Computed values

r2SCAN predicts that antifluorite dicalcium silicide(111) surface (8.3 Å film) has a surface energy of 0.5 J/m².

r2SCAN gives TaW(100) surface (Cmmm) (9.7 Å film) (remark: doubtful: it includes the strain energy of another functional's geometry) a surface energy of 3.7 J/m².

PET-OMAD-S (machine-learned potential) predicts that Nb₄As₃P(010) surface (Cm) (6.8 Å film) has a surface energy of 2.1 J/m².

PET-OMAD-S (machine-learned potential) gives In₂GaP₃(112̄0) surface (P3m1) (4.1 Å film) a surface energy of 0.6 J/m².

r2SCAN gives TiCoSi₄(010) surface (Amm2) (3.5 Å film) a surface energy of 1.4 J/m².

LDA predicts that monoclinic GaAlO₃(100) surface (C2/m) (17.3 Å film) has a surface energy of 0.9 J/m².

MACE-MPA-0 (machine-learned potential) predicts that TiTaNbC₃(010) surface (Imm2) (8.9 Å film) has a surface energy of 1.9 J/m².

MACE-MPA-0 (machine-learned potential) gives perovskite calcium ruthenium trioxide(100) surface (8.3 Å film) a surface energy of 1.2 J/m².

revPBE gives Nb₂V₂CN₃(010) surface (Cm) (4.6 Å film) (remark: doubtful: it includes the strain energy of another functional's geometry) a surface energy of 2.4 J/m².

LDA gives the (100) surface of VReSi4 (C2/m) (11.6 Å film) (remark: doubtful: it includes the strain energy of another functional's geometry) a surface energy of 2.7 J/m².

LDA predicts that antifluorite sodium selenide(110) surface (Fm3̄m) (9.7 Å film) has a surface energy of 0.5 J/m².

PBEsol predicts that K₂Au₃(100) surface (Immm) (4.8 Å film) has a surface energy of 0.5 J/m².

PBE predicts that Ni₂AuSn(110) surface (Fm3̄m) (6.5 Å film) (remark: doubtful: it includes the strain energy of another functional's geometry) has a surface energy of 0.9 J/m².

PBEsol gives Ba₂SrSi₆(112̄0) surface (P3̄m1) (6.0 Å film) a surface energy of 0.7 J/m².

PBEsol predicts that NaLiS₂(010) surface (C2/m) (11.4 Å film) has a surface energy of 0.5 J/m².

PET-MAD-S 1.6 (machine-learned potential) gives PdAg₃(112̄0) surface (P6̄m2) (5.6 Å film) a surface energy of 1.3 J/m².